r2SCAN predicts that K3TiF8 (space group Cmcm) has a net moment of 0.1 μB/atom.
r2SCAN predicts that NbRuRhSn (space group I-4m2) has an electrons per atom (filled shells, Nb 4d) of 4.1, a band centre from the Fermi level (filled shells, Nb 4d) of -3.37 eV, an electrons per atom (filled shells, Ru 4d) of 7.4, a band centre from the Fermi level (filled shells, Ru 4d) of -2.73 eV, an electrons per atom (filled shells, Rh 4d) of 8.3 and a band centre from the Fermi level (filled shells, Rh 4d) of -3.25 eV.
r2SCAN predicts that LaAu2Al2 (space group P4/nmm) has a shear modulus of 42.1 GPa, a Young's modulus of 111 GPa, a Poisson ratio of 0.32, a density of 9.37 g/cm³, a hydrostatic bulk modulus of 103 GPa and a universal anisotropy index of 0.36.
r2SCAN gives VMo2Ir3 (space group Pmmm) a calculated band gap with spin-orbit coupling of 0.00 eV.